Simulation summary

Q: What does r²SCAN give for a two-dimensional structure of Al₂TeSe?
A: The average nearest-neighbor distance is 2.553 Å, the thickness between the outermost atoms is 4.967 Å, the lattice constant a is 3.929 Å and the mean Al-site bond distance (CN = 4) is 2.569 Å.

Task: estimate the r²SCAN result for tetragonal sodium iron arsenide (NaFeAs) in P4/nmm (+2% uniaxial strain along [001]) (remark: doubtful).
Answer: average volume per atom 17.5 Å³/atom

Q: What does PBE give for rhombohedral LaBiAl₂O₆ in R32 (+1.5% biaxial strain in the (0001) plane)?
A: The average volume per atom is 11.4 Å³/atom.

Q: What does HSE06+D3(BJ) give for Ca2STe in P-6m2?
A: The calculated E_gap is 3.18 eV.